First-principles data

With rVV10, we obtain for Fe2Pd5Pt (space group I4/mmm) (remark: doubtful: it includes the strain energy of another functional's geometry) a mixing energy relative to FePt$_3$ and FePd$_3$ in the Pm-3m structure of -7.788 meV/atom.

With rVV10, we obtain for tetragonal FePdPt$_2$ (space group P4/mmm, no. 123) (remark: doubtful: it includes the strain energy of another functional's geometry) a mixing energy relative to FePt$_3$ and FePd$_3$ in the Pm-3m structure of -9.635 meV/atom.